Compound, System, Theory, Remark, Result
unpassivated germanium (100) in the p(2×2) tilted-dimer structure, "O atom (bonded to H and C; donating an H bond to O) of intact adsorbed hexafluoroacetylacetone (enol), surface coverage 0.78 nm⁻²", HSE06 ΔSCF on r²SCAN+rVV10 geometries, not checked against measurements, oxygen 1s core-level binding-energy shift relative to O bonded to H and C in gaseous Hhfac -3.18 eV
amorphous Ga-Zn mixed oxide with a molar Ga-to-Zn ratio of 1:1, "O atom (neighbours Ga at 1.80 Å (which has 4 O), Zn at 1.95 Å (4 O), Zn at 1.98 Å (4 O); 3.4 Å from the defect) at an O vacancy (charge 0; the missing O was bonded to 2 Ga and 1 Zn; nearest metals Ga at 1.5 Å, Ga at 1.7 Å, Zn at 2.5 Å, Ga at 3.5 Å and Ga at 3.8 Å)", HSE06 ΔSCF on r²SCAN geometries, not checked against measurements; a learned potential made the glass, ΔBE(O 1s) relative to the O mean in the defect-free film -0.04 eV
non-crystalline In–Ga–Zn oxide with [In]:[Ga]:[Zn] = 3:2:1, "O atom (neighbours Ga at 1.83 Å (which has 4 O), In at 2.08 Å (5 O), In at 2.23 Å (6 O); 2.41 Å from the defect) at an O vacancy holding one H (charge -1; as H on metal; the missing O was bonded to 2 In and 2 Ga; nearest metals Ga at 1.7 Å, Ga at 1.9 Å, In at 2.9 Å, In at 3.4 Å and In at 3.4 Å)", LAK ΔSCF on r²SCAN geometries, "not checked against measurements; a learned potential made the glass; it may ionize in a larger cell; metals trap two of the electrons, and in HSE06 such forms are almost never as stable as charge +1; includes a lasting rearrangement of the glass; without the cell's charged background, about 0.2 eV higher per unit of positive charge", ΔBE(O 1s) relative to the O mean in the defect-free film 0.51 eV
monoclinic zirconium(IV) oxide, "fluorine–calcium complex (FO–CaZr), charge -1, on the O site with 3 Zr at 2.05 to 2.16 Å, atom: O with 2 Zr at 1.96 to 2.07 Å and 1 Ca at 2.20 Å, 2.2 Å from the defect", HSE06 ΔSCF on r²SCAN geometries, such values missed their lab check, O 1s XPS chemical shift vs. the equivalent site in the defect-free crystal -0.64 eV; O 1s XPS chemical shift vs. the mean of all oxygen sites in the defect-free crystal -0.89 eV